First-principles data

Ra4Cu3TeO12 (space group C2/m, #12) was studied in r2SCAN, where its atomic volume equals 15.2 Å^3/atom. Within r2SCAN, TlGaF4 (space group P4/mbm, #127) is found to have an atomic volume of 14.7 Å^3/atom.